crystal & symmetry & method & result \\
\hline
rhombohedral ZrMn$_3$ & R$\bar{3}$m, No. 166 & r2SCAN with spin–orbit coupling & magnetic anisotropy energy density 0.36 MJ/m³; magnetic anisotropy energy (MAE) 0.048 meV per magnetic atom \\
monoclinic Cs$_2$Pa$_3$IrO$_{12}$ & C2/m, No. 12 & r2SCAN meta-GGA & EFG V$_{zz}$ (Ir) -14.8 ×10²¹ V/m²; asymmetry parameter η of the Ir EFG tensor 0.05; magnitude of the Ir quadrupole coupling constant 291 MHz; position of the highest-frequency peak in the iridium NQR spectrum 146 MHz \\
rhombohedral Ca$_3$Pd$_7$Au$_2$ & R$\bar{3}$m, No. 166 & r2SCAN meta-GGA & EFG V$_{zz}$ (Au) -23.1 ×10²¹ V/m²; asymmetry parameter η of the Au EFG tensor 0.00; magnitude of the Au quadrupole coupling constant 306 MHz; position of the highest-frequency peak in the gold NQR spectrum 153 MHz \\
Bi2NiO6Ru & P2_1/c & r2SCAN meta-GGA & Weiss constant θ -152 K \\